## bimolecular gas-phase exchange AlH(CH$_{3}$)$_{2}$ + SnCl$_{4}$ → AlH(CH$_{3}$)Cl + Sn(CH$_{3}$)Cl$_{3}$
PBE0-D3(BJ)//ωB97X-D3(BJ) results
remark: not checked against measurements
Δ$_{r}$H(298 K): -100.6 kJ mol⁻¹

## B4 zinc monoxide, ($\mathrm{N_{O}}$–$\mathrm{V_{Zn}}$) defect complex, μ$_{tot}$(q = -1) = 2 μB, μ$_{tot}$(q = -2) = 1 μB
HISS results
remark: one charge is never the lowest (negative U)
generalised configuration coordinate offset ΔQ between the -1 and -2 charge states: 2.89 amu^½ Å
largest atomic displacement between the -1 and -2 charge states: 0.25 angstrom